First-principles data

r2SCAN+rVV10//rev-vdW-DF2 gives splitting of HCOOH* into HCO* and OH* on the (0001) face of ruthenium with preadsorbed oxygen at 9.8 × 10¹⁴ cm⁻² (surface cell area 1.02 nm²) (remark: the same calculation in rev-vdW-DF2 missed its lab check on clean surfaces' barriers; the barrier may be too high, as the path starts above the reactants' lowest state; the layer rearranges into a higher form than its reference, and a lower one may exist) an activation energy from the adsorbed reactant of 0.90 eV, an activation energy of the reverse reaction from the separately adsorbed products of 0.46 eV and a change in transition-state energy from the clean surface, with both energies relative to the gas of 0.49 eV.
r2SCAN+rVV10//rev-vdW-DF2 predicts that the reaction CH* → C* + H* on Ni-terminated δ-Ni2Si(100) (axes b < a < c) precovered with 13.4 Si per nm² (surface cell area 1.05 nm²) (remark: the same calculation in rev-vdW-DF2 missed its lab check on clean surfaces' barriers) has an activation energy from the adsorbed reactant of 1.92 eV and a change in transition-state energy from the clean surface, with both energies relative to the gas of -0.13 eV.
rev-vdW-DF2 predicts that the reaction HCOOH* → HCOO* + H* on Rh(111) precovered with 3.0 PF3 per nm² (1.01 nm² cell) (remark: this method missed its lab check on clean surfaces' barriers) has an activation energy from the adsorbed reactant of 0.44 eV and an activation energy of the reverse reaction from the separately adsorbed products of 1.03 eV.
rev-vdW-DF2 predicts that SiH(CH3)3* → SiH(CH3)2* + CH3* over Mo(110) precovered with acetylacetonate at 2.3 nm⁻² (1.75 nm² cell, acac: acetylacetonate) (remark: this method missed its lab check on clean surfaces' barriers; the layer has a lower arrangement that the search missed; only an estimate, as no saddle converged; further bonds break past the saddle) has an activation energy from the adsorbed reactant of 1.19 eV and an ETS relative to the gas-phase reactant of 0.75 eV.
rev-vdW-DF2 gives SiHCl3* → SiHCl2* + Cl* on the Si-terminated CoSi2(111) surface with 3.4 acac/nm² preadsorbed (1.49 nm² cell, acac: acetylacetonate) (remark: this method missed its lab check on clean surfaces' barriers; the layer rearranges into a lower form than its reference; the layer has a lower arrangement that the search missed; the barrier may be too high, as the path starts above the reactants' lowest state; counts from the reactant's rearranged layer; the top may be too high, as its layer is in a higher form than the reactant's; the barrier may be too low, as DFT didn't follow the whole path) an activation energy from the adsorbed reactant of 1.89 eV.
rev-vdW-DF2 gives the reaction AlH3(N(CH3)3)* → AlH3* + N(CH3)3* on Al/Ir-terminated IrAl(110) precovered with 6.8 Cl per nm² (surface cell area 1.02 nm²) (remark: this method missed its lab check on clean surfaces' barriers; it may split as it lands) an activation energy from the adsorbed reactant of 0.89 eV.
rev-vdW-DF2 gives CH3CH(CH3)NCHCH* → CH3CH(CH2)NCHCH* + H* on the Ni/Si-terminated NiSi(010) surface (lattice parameters b < a < c) (remark: this method missed its lab check) an activation energy from the adsorbed reactant of 1.00 eV.
RPBE//rev-vdW-DF2 gives RuCl4* → RuCl3* + Cl* over Al-terminated RuAl(100) in the presence of 4.7 C2H5 per nm² (surface cell area 1.07 nm²) (remark: the layer rearranges into a higher form than its reference, and a lower one may exist; the barrier may be too high, as the path starts above the reactants' lowest state) an activation energy from the adsorbed reactant of 0.21 eV.
rev-vdW-DF2 predicts that the reaction IrCp(CO)2* → IrCp(CO)* + CO* on Ir(211) precovered with 7.7 CO per nm² (surface cell area 1.82 nm²) (remark: this method missed its lab check on clean surfaces' barriers; an adsorbate's ring lies on the surface, and has nearly left its metal; an adsorbed state may be short-lived) has an activation energy from the adsorbed reactant of 0.08 eV.
RPBE//rev-vdW-DF2 predicts that the reaction AlH(N(CH3)2)* → AlH* + N(CH3)2* on Al-terminated NiAl(100) has an activation energy from the adsorbed reactant of 0.67 eV.
r2SCAN+rVV10//rev-vdW-DF2 predicts that the reaction Al(Me-amd)(CH3)* → Al(Me-amd)* + CH3* on Al-terminated Ni2Al3(10-11) (Me-amd: N,N'-dimethylacetamidinate) (remark: the same calculation in rev-vdW-DF2 missed its lab check; the saddle has no imaginary mode on a rigid slab) has an activation energy from the adsorbed reactant of 1.50 eV.
r2SCAN+rVV10//rev-vdW-DF2 gives HCN* → CH* + N* on Al/Cu-terminated θ-CuAl2(101) (remark: the same calculation in rev-vdW-DF2 missed its lab check; the surface itself rearranges) an activation energy from the adsorbed reactant of 0.85 eV and an ETS relative to the gas-phase reactant of -0.70 eV.